Formula & Symmetry & System & Theory & Remark & Result \\
\hline
Mo3TeSSe4 & Cm & - & r2SCAN+D3(BJ) & - & harmonic average of the effective mass of holes over crystal directions 0.988 m0; mixing enthalpy with respect to Cm Mo3S2Se4 and Cm Mo3Te2Se4 0.159 meV per atom \\
Ba2Ag2Cu2SeS3 & Cm & - & BEEF-vdW & - & harmonic average of the effective mass of holes over crystal directions 0.680 m0 \\
Li2RaGeTeSe3 & Cm & - & MS0 & - & harmonic average of the effective mass of holes over crystal directions 0.820 m0 \\
AcFBrI & R3m & freestanding sheet, 1 monolayer & rVV10 & - & harmonic average of the effective mass of holes over crystal directions 0.682 m0 \\
CoRh3Te4Br4 & R3m & - & rVV10 & - & harmonic average of the effective mass of holes over crystal directions 1.016 m0; polycrystalline shear modulus in the Voigt-Reuss-Hill approximation 15.64 GPa; Young's modulus (Voigt–Reuss–Hill average) 40.94 GPa; elastic tensor component C11 88.64 GPa; elastic tensor component C12 35.12 GPa; elastic tensor component C13 17.06 GPa \\
MgHfO3 & R-3 & - & PBEsol & doubtful & harmonic average of the effective mass of holes over crystal directions 2.102 m0 \\
WMoTe4 & Cmm2 & - & MS1 & - & harmonic average of the effective mass of holes over crystal directions 0.697 m0 \\
AsSeCl & C2/m & freestanding sheet, 2 layers thick & r2SCAN+D3(BJ) & - & harmonic average of the effective mass of holes over crystal directions 0.719 m0 \\
Ta4Pt4Al3In & P-43m & - & r2SCAN+SOC & doubtful & harmonic average of the effective mass of holes over crystal directions 0.415 m0 \\
Sr3CaS4 & P4/mmm & - & r2SCAN+D3(BJ)-ATM & - & harmonic average of the effective mass of holes over crystal directions 0.555 m0 \\
Si3GeC2 & Cmc21 & - & HSE06 & - & harmonic average of the effective mass of holes over crystal directions 0.563 m0; mixing enthalpy with respect to P63mc SiC and P63mc SiGe 262.0 meV per atom \\
CdMg2HgS3Se & Amm2 & - & optB88-vdW & - & harmonic average of the effective mass of holes over crystal directions 0.414 m0 \\
InGeTe3 & P-31m & freestanding sheet, 1 monolayer & SG4 & doubtful & harmonic average of the effective mass of holes over crystal directions 0.238 m0 \\
BaTlAs & P3m1 & - & LDA & - & harmonic average of the effective mass of holes over crystal directions 0.266 m0 \\
Pb2SnSTeSe & Cmcm & - & EV93 & - & harmonic average of the effective mass of holes over crystal directions 0.152 m0 \\
Fr4HfTe4 & I-42m & - & MS0 & - & harmonic average of the effective mass of holes over crystal directions 1.566 m0 \\
Cs3K2RbS6 & Imm2 & - & PBEsol+D3(BJ) & - & harmonic average of the effective mass of holes over crystal directions 2.226 m0; ω_max(Γ) of the simulation cell 488.0 cm^-1; mixing enthalpy with respect to Imm2 CsRbS2 and Imm2 CsKS2 -0.511 meV per atom \\
Mg5SSe4 & I-4 & - & AK13 & - & harmonic average of the effective mass of holes over crystal directions 0.960 m0 \\
Fr2PdBr6 & Fm-3m & - & PBEsol & doubtful & harmonic average of the effective mass of holes over crystal directions 1.392 m0 \\
PbCd3S4 & Cm & - & r2SCAN+SOC & - & harmonic average of the effective mass of holes over crystal directions 0.946 m0 \\
Ba2CdAsBi & Cmc21 & - & r2SCAN & doubtful: the gap is so narrow that the bands may be inverted & harmonic average of the effective mass of holes over crystal directions 0.208 m0 \\
LaFAt2 & R3m & - & r2SCAN+D3(BJ) & - & harmonic average of the effective mass of holes over crystal directions 0.560 m0 \\
In4AlAs5 & I-4 & - & r2SCAN+rVV10 & - & harmonic average of the effective mass of holes over crystal directions 0.102 m0 \\
K5LiSb2 & R-3m & - & OFR2 & doubtful & harmonic average of the effective mass of holes over crystal directions 1.187 m0 \\